Calculated properties

tetragonal NpPd2Si2 in #139 was studied in PBEsol+SOC (remark: not the ground state), where its average DOS within approximately ±0.2 eV of the Fermi level equals 1.552 states/eV per atom, its maximum atom-resolved spin moment equals 3.089 μB and its highest atom-resolved orbital moment mL in absolute value equals 3.130 μB.

Within r²SCAN, orthorhombic CrMoPt2Ni12 in #65 is found to have a ρ_calc of 11.07 g/cm3, a mean distance to the closest neighbouring atom of 2.478 Å, a unit-cell parameter a of 7.120 Å, a cell length b of 10.24 Å, a unit-cell parameter c of 5.114 Å and an avg. distance from Cr to its 12 NNs of 2.570 Å.